Calculated properties

TaWMo$_2$Ge$_4$Si$_4$ (Imm2) was studied in WC (remark: doubtful: it includes the strain energy of another functional's geometry), where its energy of mixing from WMoGe2Si2 and TaMoGe2Si2 in the Amm2 structure equals 4.828 meV/atom.